DFT results

Co-Ni compound CoNi₂ (space group No. 164), (0001) surface plane, 18.0 Å thick film / WC / density of states within about 0.2 eV of the Fermi level 1.223 states/eV per atom / spin polarisation near the Fermi level -74.25 % / largest spin moment on one atom 1.698 μB